Calculated properties

a (110)-oriented HfNbMnCo surface (F-43m) (t_film = 6.5 Å) was studied in HSE06, where its computed bandgap equals 0.00 eV.
The neutral Ge vacancy (site 1 of 5) in Sn₆Ge₅Si (P3m1) (36 atoms per supercell, pure elements as reference) was studied in HSE06 (remark: doubtful: it includes the strain energy of another functional's geometry), where its defect formation energy equals 0.88 eV.
K substituting for La (next to 6 La and 6 Sc) in La2Sc (R32) (1 in 16) was studied in r2SCAN, where its electronic density of states near the Fermi level (within about 0.4 eV) equals 1.510 states/eV per atom.
a (11-20)-oriented CaPtZn₂ surface (R3m) (t_film = 4.4 Å) was studied in PBEsol (remark: doubtful), where its workfunction equals 3.09 eV.
Within HSE06, the neutral Au vacancy in Cs₄AuBr₃ (Cmmm) (32 atoms per supercell, pure elements as reference) is found to have a defect formation energy of 0.76 eV.
Within r2SCAN+SOC, a (101)-oriented Nb₄VGa₃ surface (I4/mcm) (t_film = 6.7 Å) is found to have an electronic density of states near the Fermi level (within about 0.2 eV) of 0.764 states/eV per atom.
Within PBEsol+D3(BJ), a nanosheet of Sn₂Se₃ (R-3m) (1L nanosheet) is found to have a workfunction of 4.92 eV.
Within HISS, a neutral F interstitial in SrCu2B2O6 (I4/mcm) (44-atom cell) (remark: not the ground state; doubtful) is found to have a computed widest gap in the density of states around EF of 1.992 eV.